Simulation summary

We ran r²SCAN-D4//ωB97X-D3(BJ) on the gas-phase ion-pair formation e⁻ + AlH(vinyl) → AlH⁺ + C2H3⁻ + e⁻ (remark: not checked against measurements) and found that its thermodynamic threshold (T = 0 K) is 10.00 eV.
We ran B2GP-PLYP-D3(BJ)//ωB97X-D3(BJ) on the ionizing electron–Pd(PF₃)₂ collision in the gas phase that yields the Pd(PF₃) cation, a neutral PF₃ fragment and 2 free electrons (remark: not checked against measurements) and found that its thermodynamic threshold (T = 0 K) is 10.05 eV.
When the gas-phase dissociative electron attachment e⁻ + MoO2(NMe2)2 → MoO2(NMe2) + NMe2⁻ is calculated with B2GP-PLYP-D3(BJ)//ωB97X-D3(BJ) (remark: not checked against measurements), the thermodynamic threshold (T = 0 K) is 3.08 eV.
When the gas-phase dissociative ionization e⁻ + GaHF2 → GaF2 + H⁺ + 2 e⁻ is calculated with CCSD(T)//ωB97X-D3(BJ) (remark: not checked against measurements), the thermodynamic threshold (T = 0 K) is 17.06 eV.
We ran CCSD(T)//ωB97X-D3(BJ) on the gas-phase dissociative ionization e⁻ + POCl → PO + Cl⁺ + 2 e⁻ (remark: not checked against measurements) and found that its thermodynamic threshold (T = 0 K) is 16.59 eV.
When the gas-phase dissociative electron attachment e⁻ + Zr(NH2)2(NMe2) → Zr(NH2)2⁻ + NMe2 is calculated with B2GP-PLYP-D3(BJ)//ωB97X-D3(BJ) (remark: not checked against measurements; spin-contaminated), the thermodynamic threshold (T = 0 K) is 3.64 eV.
When Br-atom loss on electron ionization of gaseous RhBr₃ (products: RhBr₂⁺ + Br + 2 e⁻) is calculated with B2GP-PLYP-D3(BJ)//ωB97X-D3(BJ) (remark: not checked against measurements; a ground state's spin is unsure; spin-contaminated), the thermodynamic threshold (T = 0 K) is 11.64 eV.
When the gas-phase ion-pair formation e⁻ + TaCl4(NEtMe) → TaCl4⁻ + NEtMe⁺ (rearranged) + e⁻ is calculated with PBE0-D3(BJ)//ωB97X-D3(BJ) (remark: not checked against measurements; a ground state's spin is unsure), the thermodynamic threshold (T = 0 K) is 6.67 eV.
When F-atom loss on electron ionization of gaseous TiF₂ (products: TiF⁺ + F + 2 e⁻) is calculated with B2GP-PLYP-D3(BJ)//ωB97X-D3(BJ) (remark: not checked against measurements), the thermodynamic threshold (T = 0 K) is 13.34 eV.
We ran PBE0-D3(BJ)//ωB97X-D3(BJ) on the gas-phase ion-pair formation e⁻ + InH3(PH3) → InH2(PH3)⁺ + H⁻ + e⁻ (remark: not checked against measurements) and found that its thermodynamic threshold (T = 0 K) is 8.22 eV.
When the gas-phase ion-pair formation e⁻ + ZnMe(O2CH) → ZnMe⁺ + O2CH⁻ + e⁻ is calculated with r²SCAN-D4//ωB97X-D3(BJ) (remark: not checked against measurements), the thermodynamic threshold (T = 0 K) is 8.56 eV.
We ran r²SCAN-D4//ωB97X-D3(BJ) on the gas-phase dissociative ionization e⁻ + Cr(acac)2 → Cr(acac)⁺ + acac + 2 e⁻ (acac: acetylacetonato) (remark: not checked against measurements) and found that its thermodynamic threshold (T = 0 K) is 10.92 eV.
We ran B2GP-PLYP-D3(BJ)//ωB97X-D3(BJ) on the gas-phase ion-pair formation e⁻ + BaCl2 → BaCl⁺ + Cl⁻ + e⁻ (remark: not checked against measurements) and found that its thermodynamic threshold (T = 0 K) is 6.35 eV.
When the Se(NH₂) + Cl⁻ channel of DEA to gaseous SeCl(NH₂) is calculated with r²SCAN-D4//ωB97X-D3(BJ) (remark: not checked against measurements), the thermodynamic threshold (T = 0 K) is -0.97 eV.
When the gas-phase ion-pair formation e⁻ + FeF(CO) → Fe(CO)⁺ + F⁻ + e⁻ is calculated with CCSD(T)//ωB97X-D3(BJ) (remark: not checked against measurements), the thermodynamic threshold (T = 0 K) is 9.19 eV.
We ran r²SCAN-D4//ωB97X-D3(BJ) on the gas-phase dissociative ionization e⁻ + LaH(OMe)2 → La(OMe)2 + H⁺ + 2 e⁻ (remark: not checked against measurements) and found that its thermodynamic threshold (T = 0 K) is 16.28 eV.